{"formula": "4H-SiC", "sg": "P63mc", "case": "Be on C's site, in its lowest form at each charge", "xc": "HSE06", "remark": "the same atoms are lower as another defect; the spin is unsure; not checked against measurements", "relaxation volume in charge state 0 [Å³]": 9.2, "dE_f/dε for biaxial strain in the (001) plane, tension positive, q = 0 [meV/%]": -146, "strain derivative of the defect formation energy under uniaxial tension along [100], charge state 0 [meV/%]": -58}